Q: What does rev-vdW-DF2 give for Mo(NH2)(HF)F2 adsorbed on Mo/N-terminated β-Mo2N(001) (remark: some starts fell apart, so it may be short-lived)?
A: The longest N-H bond length within the adsorbate is 1.03 Å.